DFT results

Formula; Space group; Case; Functional; Remark; Result
Fe6Ga; R-3m; (10-11) surface, 10.2 Å film; PBEsol; -; "electronic density of states near the Fermi level (within about 0.2 eV) 1.002 states/eV per atom; spin polarisation near the Fermi level -17.97 %; maximum site-projected spin moment 2.692 μB"
Hf2GaC; No. 194; -; r2SCAN+SOC; -; electronic density of states near the Fermi level (within about 0.2 eV) 0.270 states/eV per atom
anti-CdI2-type CTa2(11-20) surface; -; 7.7 Å thick film; rev-vdW-DF2; -; electronic density of states near the Fermi level (within about 0.2 eV) 0.616 states/eV per atom
YPd2Au8(100) surface; No. 12; 7.2 Å thick film; r2SCAN; doubtful; electronic density of states near the Fermi level (within about 0.2 eV) 0.388 states/eV per atom
BaAl2Ge2; No. 139; -; HSE06; -; electronic density of states near the Fermi level (within about 0.2 eV) 0.148 states/eV per atom
ScPt2In; No. 225; -; r2SCAN+SOC; -; "electronic density of states near the Fermi level (within about 0.2 eV) 0.436 states/eV per atom; Fermi velocity averaged over the Fermi surface 7.470 10⁵ m/s"
Ir4Co; -; (0001) film, about 11 Å thick ({111} on the underlying cubic axes), with Ru for the outermost Ir; MS1; -; "electronic density of states near the Fermi level (within about 0.2 eV) 1.072 states/eV per atom; spin polarisation near the Fermi level -2.29 %; maximum site-projected spin moment 1.751 μB"
Y2CrMoCSi2(010) surface; No. 8; 3.7 Å thick film; r2SCAN+rVV10; -; electronic density of states near the Fermi level (within about 0.2 eV) 0.524 states/eV per atom